Calculated properties

r²SCAN+rVV10 run on polar orthorhombic (Pca21) HfO2 with Sn on 6.25% of the cation sites, (001) film at +2% biaxial strain, one quasi-random Hf30Sn2O64 cell, uniform polarization reversal through the tetragonal structure (remark: not checked against measurements; the tetragonal structure is no minimum here, so the path may pass by others) finished: energy of the reversed state relative to the start, with the dopants left in place = 1.3 meV per formula unit, spontaneous polarization (half the charge switched along c) = 43.5 μC/cm²